Q: What does DFT-r2SCAN give for CaGa2Sb2O7 [R32]?
A: The mean on site force constant (Ca) is 95 N/m, the mean on site force constant (Ga) is 381 N/m, the mean on site force constant (Sb) is 362 N/m and the mean on site force constant (O) is 226 N/m.

Q: What does DFT-r2SCAN give for LiAlSiO4·H2O [Pna21] (remark: without LO-TO splitting)?
A: The highest zone-center phonon is 3679 cm⁻¹.

Q: What does DFT-r2SCAN give for the Mn 2p core level of Mn2Co21B6 [Fm-3m] (reference: ferromagnetic MnP, in space group 62)?
A: The binding energy from the Fermi level is 638.31 eV, the binding energy shift is -0.39 eV, the initial state part of the shift is -1.13 eV and the screening part of the shift is 0.74 eV.

Q: What does DFT-r2SCAN give for Ag3PO4 [R3c]?
A: The powder d is 1.92 pm/V, the largest d with pump and harmonic polarised alike is 4.05 pm/V and the Miller ratio is 0.059 pm/V.